DFT results

Compound  Symmetry  System  Theory  Mean of the two principal surface stresses (tension positive) [N/m]
Nb2Sr4O9(0001) surface  P63/m, no. 176  half a plane of Sr termination above 3 O  r²SCAN  -0.3
Ga2CuY2(1 0 0) surface  C2/m, no. 12  Cu termination above Y  r²SCAN  0.8